Q: What does DFT (PBEsol) give for a nanosheet of HfSnSeS3 (+2% uniaxial strain along a shortest lattice vector)?
A: The ionisation energy is 6.26 eV.

Task: estimate the HSE06@PBE result for a nanosheet of germanium monotelluride (GeTe).
Answer: ionisation energy 4.10 eV

Task: estimate the PBE+D3(BJ) result for a nanosheet of CaCdCl4.
Answer: ionisation energy 8.26 eV

Q: What does DFT (r2SCAN) give for a nanosheet of bismuth(III) telluride (Bi2Te3)?
A: The ionisation energy is 5.65 eV.

Task: estimate the BLYP+SOC result for a sheet of ZrSSe (remark: doubtful).
Answer: ionisation energy 5.45 eV

Task: estimate the DFT (PBE) result for a nanosheet of BiSbSe3 (-1% biaxial strain in its plane).
Answer: ionisation energy 5.65 eV

Q: What does DFT (r2SCAN) give for a sheet of BiSbTe3 (+1.5% biaxial strain in its plane) (remark: doubtful)?
A: The ionisation energy is 5.46 eV.

Q: What does DFT (PBEsol) give for a nanosheet of InSbSe2Te (remark: doubtful)?
A: The ionisation energy is 5.63 eV.

Q: What does WC give for a nanosheet of In2Ga2Se3Te (remark: doubtful)?
A: The ionisation energy is 5.12 eV.

Task: estimate the HSE06@PBE result for a nanosheet of lead sulphide (PbS) (on the lattice of PbSe).
Answer: ionisation energy 5.15 eV

Q: What does DFT (r2SCAN) give for a nanosheet of InGaS2 (-0.5% biaxial strain in its plane) (remark: doubtful)?
A: The ionisation energy is 6.83 eV.

Task: estimate the DFT (PBEsol) result for a nanosheet of Ga4TeSSe2 (remark: doubtful).
Answer: ionisation energy 5.53 eV

Q: What does DFT (PBE) give for a nanosheet of WMoS4?
A: The ionisation energy is 5.85 eV.

Q: What does LAK give for a sheet of ZrS2?
A: The ionisation energy is 7.02 eV.

Task: estimate the DFT (PBE) result for a nanosheet of Sn2SeS3 (+1.5% biaxial strain in its plane).
Answer: ionisation energy 6.63 eV

Task: estimate the DFT (r2SCAN) result for a nanosheet of tin(IV) sulfide (SnS2).
Answer: ionisation energy 7.13 eV

Task: estimate the DFT (LDA) result for a nanosheet of tungsten telluride (WTe2).
Answer: ionisation energy 4.94 eV

Task: estimate the HSE06@PBE result for a nanosheet of Ge2S3Se (remark: doubtful).
Answer: ionisation energy 6.34 eV

Task: estimate the PW91 result for a nanosheet of BiSbSeTe2 (+1.5% uniaxial strain in its plane, at right angles to a shortest lattice vector).
Answer: ionisation energy 5.07 eV

Task: estimate the MS2 result for a nanosheet of Ga2SeS (remark: doubtful).
Answer: ionisation energy 6.10 eV

Q: What does DFT (r2SCAN) give for a nanosheet of Bi5SbSeTe8?
A: The ionisation energy is 5.45 eV.

Task: estimate the HSE06@PBE result for a nanosheet of Sb2SSeTe (remark: doubtful).
Answer: ionisation energy 6.20 eV

Task: estimate the PBE+D3 result for a sheet of Al2SeS.
Answer: ionisation energy 6.02 eV

Q: What does hybrid DFT (HSE06) give for a sheet of Mo2SeTe3 (+0.5% uniaxial strain along a shortest lattice vector) (remark: doubtful)?
A: The ionisation energy is 5.48 eV.